LAK on r2SCAN geometries gives an O atom (bonded to 2 In and 2 Ga; to 2 In and 1 Ga without the defect; 2.94 Å from the defect) at an O vacancy holding one H (charge -1; as H on metal; the missing O was bonded to 1 In, 1 Ga and 1 Zn; nearest metals Ga at 1.7 Å, Zn at 1.9 Å, Zn at 2.9 Å, In at 3.2 Å and In at 3.6 Å) in amorphous InGaZnO₄ with a low mass density of 5.24 g cm⁻³ (remark: such values missed their lab check; a learned potential made the glass; it may ionize in a larger cell; metals trap two of the electrons, and in HSE06 such forms are almost never as stable as charge +1) a NQCC C_Q for ¹⁷O of 2.12 MHz.